Simulation summary

formula, case, theory, remark, zinc-67 quadrupolar coupling C_Q [MHz]
amorphous InGaZnO4 (cooled at 270 K/ps), "Zn atom (bonded to 5 O; to 4 O without the defect; 2.39 Å from the defect) at interstitial H (charge +1; as a hydroxyl; nearest metals Zn at 2.3 Å, Zn at 2.4 Å, Ga at 2.5 Å, Ga at 2.8 Å and In at 3.2 Å)", HSE06 on r²SCAN geometries, such values missed their lab check; a learned potential made the glass, -17.0